DFT results

Ga replacing Al (Ga(Al)) (site 2 of 3) in Ru6Al5P (C2/m) (1 in 10) was studied in r²SCAN, where its DOS within ~0.4 eV of E_F equals 0.553 states/eV per atom.
The (10-10) surface of Sc2S (P63/mmc) (14.8 Å film) was studied in HSE, where its calculated bandgap equals 0.00 eV.
Vanadium replacing Ti in ScTiSi (P4/nmm) (1 in 8) was studied in AM05 (remark: doubtful: it includes the strain energy of another functional's geometry), where its ΔE_sub equals 0.18 eV.
Within r²SCAN, the (010) surface of NiAgCu2Al6 (Cm) (8.2 Å film) is found to have a γ_surf of 1.21 J/m².
The (001) surface of Au3In2Bi2 (C2/m) (5.7 Å film) was studied in HSE12s, where its E_vac − E_F equals 4.03 eV.
Within GGA-PBEsol, the (100) surface of NdCo2B2 (I4/mmm) (3.5 Å film) is found to have an E_vac − E_F of 3.05 eV.
A neutral Se-on-W antisite (Se(W)) (next to 2 S and 4 Se) in ordered W0.4Mo0.6S0.8Se1.2 (Cm) (30-atom cell) was studied in rVV10, where its calculated largest gap near E_F equals 0.286 eV and its calculated occupied-unoccupied gap equals 0.113 eV.
In replacing Cd (In(Cd)) (site 1 of 3) in Mg3Cd3Se2Te4 (P3m1) (1 in 9) was studied in PET-OMat-S (machine-learned potential), where its ΔE_sub equals 0.73 eV.
Within PET-OMat-S (machine-learned potential), Sc replacing In (Sc(In)) (site 1 of 2) in ordered In0.5Al0.5N (Pmm2) (1 in 12) is found to have a ΔE_sub of -3.58 eV.
Within r²SCAN+D3(BJ)-ATM, Rb4IrO4 (I4/m) (remark: not the ground state; doubtful) is found to have a m_h* (harmonic average over directions) of 5.344 m_0.
Within r²SCAN, the (001) surface of La2Rh2Zn (C2/c) (11.5 Å film) is found to have a γ_surf of 1.27 J/m².
Within GGA-PBEsol, FePd2Ni5 (I4/mmm) is found to have a lowest optical phonon frequency at Γ (imaginary shown as negative) of 127.9 1/cm.
Mg5Rh4Pd (P4/mmm) was studied in HSE (remark: doubtful: it includes the strain energy of another functional's geometry), where its formation energy per atom equals -0.70 eV atom⁻¹.
Zr2Mo2C3 (R3m) was studied in r²SCAN, where its DOS within ~0.2 eV of E_F equals 0.576 states/eV per atom.
A neutral vacancy on the Se sublattice (V(Se)) (site 2 of 4) in ordered MoS0.25SeTe0.75 (Cm) (24-atom cell) was studied in vdW-DF2 (remark: doubtful), where its total magnetization of the cell equals 0.118 μB and its maximum site-projected spin moment equals 0.061 μB.
Within r²SCAN+D3(BJ), Bi2In2GaSbSe9 (Cm) is found to have a volume of 26.5 Å^3/atom.